## Cu15Ni2Sr2 in No. 166
r2SCAN results
density: 7.84 g/cm³
energy above competing phases: 46 meV/atom
cohesive energy: 3.76 eV/atom
states at Fermi level: 0.39 per eV per atom